Simulation summary

Q: What does DFT-PBEsol give for Sc5HfN5 (C2/m) (pressure: 3 GPa)?
A: The computed band gap is 0.0 eV.

Task: estimate the SG4 result for In3Ga4Sb4As3 (R3m).
Answer: computed band gap 0.0 eV